Simulation summary

AuO (space group C2/c) by MACE-MPA-0 (machine-learned potential) => E_f -0.17 eV/atom
NaAcFeH₆ (space group P3m1), neutral H monovacancy (site 2 of 2), 27-atom supercell by r2SCAN => total spin magnetic moment of the cell 1 μ_B
LaZn2GeN (space group Cmcm) by PBEsol => E_f -0.59 eV/atom
Na (space group Im-3m) by r2SCAN => N(E) within ~0.4 eV of EF 0.443 states/eV per atom, GH 2.75 GPa, E_Hill 7.38 GPa, elastic constant C11 8.45 GPa, elastic constant C12 7.34 GPa, elastic constant C44 6.74 GPa; vs observed: shear modulus 2.53 GPa, Young's modulus 6.8 GPa (bcc), C11 7 GPa (single crystal, 300 K), C12 6.1 GPa (bcc, single crystal, 298 K), C44 4.19 GPa (single crystal, 299 K, low reliability)
HfZrO₄ (space group Pmn2₁) by rMS-RPBEl => median optical transition energy E_med 8.572 eV
TaAsTe(100) slab (space group Immm), 3.6 Å slab by vdW-DF-C09 => N(E) within ~0.2 eV of EF 0.800 states/eV per atom
V₆MnRu (space group Amm2), neutral vanadium-on-Ru antisite, 32-atom supercell by r2SCAN => mean radial displacement of the defect's first coordination shell (positive outward) -0.004 Å, maximum host-atom displacement 0.024 Å
Ag₂MnCr₂S₆ (space group C2/m) by PBEsol => elastic Debye temperature θD 231.4 K
W2TiMoTe8 (space group P1), Al substituting for Mo, 1 in 4 by rVV10 => N(E) within ~0.4 eV of EF 0.490 states/eV per atom
Mg₂HfTiO₆ (space group R3) by r2SCAN => ρ 5.759 g/cc, mean distance to the closest neighbouring atom 1.964 Å, unit-cell edge length a 5.156 Å, lattice parameter c 27.88 Å, average distance from Hf to its 6 nearest neighbors 2.081 Å
CuZnCr₄S₈ (space group F222), neutral native S interstitial, 28-atom supercell, elemental reference states by r2SCAN => formation enthalpy 2.13 eV
RbMnP (space group P4/nmm), (100) surface, 13.4 Å film by PBEsol => magnetization M 0.67 μB per atom
Mn₂IrRh₂PtAlGa (space group I2₁2₁2₁) by N12 (remark: doubtful: it includes the strain energy of another functional's geometry) => mixing enthalpy with respect to P-4m2 Mn₂IrRh₂PtAl₂ and P-4m2 Mn₂IrRh₂PtGa₂ -0.641 meV per atom
Zr₂GaN(11-20) slab (space group R3m), 6.4 Å slab by r2SCAN+SOC (remark: doubtful: it includes the strain energy of another functional's geometry) => surface energy per unit area 1.76 J/m²
InGa5Te3Se3 (space group Cm) by rVV10 => me* 0.11 m0
MgMnC₂O₆ (space group R-3), neutral Mn monovacancy, 40-atom supercell by PBEsol => total spin magnetic moment of the cell 13 μ_B, largest atomic spin magnetic moment 3.900 μ_B